Computed values

Crystal & Method & Reaction energy of the hop [eV] & Activation energy for migration [eV] \\
\hline
Ge migration along Si²⁺–O–Si⁴⁺ at a rough Si(001)/SiO$_{2}$ interface under -4.5% strain (across 15, ∠Si–O–Si = 142°) & HSE06 & 0.499 & 0.83 \\
Si hopping along Si⁴⁺-O-Si⁴⁺ in amorphous SiO2, model G (across 42: Si-O-Si 152°) & HSE06 (VASP, on a learned potential's structure) & 0.322 & 3.40 \\
Si hopping along Si³⁺-O-C(for Si³⁺) at a Si(110)/SiO2 interface, model A (across 17: Si-O-Si 143°) & PET-MAD (a learned potential) & -1.57 & 0.114 \\
Si⁰–Si²⁺–O hop of oxygen in model A of the interface between (001) silicon and SiO$_{2}$ (entry path 30, Si–Si bond length 2.39 Å, Si–O–Si bond angle 141°) & r2SCAN (VASP, relaxed, arrangements: 3, test path: True) & 5.36 & 5.50 \\
S diffusion step along Si⁰–Si²⁺–O for entry 55 of Si(001)–SiO$_{2}$ interface model A (Si–Si separation of 2.37 Å, Si–O–Si angle of 148 degrees) & PET-MAD (a learned potential) & 2.60 & 3.71 \\
O hopping along Si⁰-Si¹⁺-SiH2(for O) at a Si(111)/SiO2 interface, model E (entry 20: Si-Si 2.30 Å, Si-O-Si 127°) & PET-MAD (a learned potential) & 0.0237 & 2.47 \\
thallium transfer across the O–Si(IV)–O unit at the Si(001)/SiO$_{2}$ boundary (model A, site 30, 161° and 154° Si–O–Si linkages) & PET-MAD (a learned potential) & 0.0651 & 0.469 \\
B hopping along Si⁰-Si³⁺-O at a Si(110)/SiO2 interface, model A (entry 34: Si-Si 2.42 Å, Si-O-Si 143°) at -1.2% strain with charge +1 & r2SCAN (VASP, relaxed, arrangements: 3) & 0.537 & 1.66 \\
carbon transfer across the O–Si(IV)–O unit at the Si(001)/SiO$_{2}$ boundary (model A, site 32, 167° and 165° Si–O–Si linkages) & PET-MAD (a learned potential) & 0.464 & 2.32 \\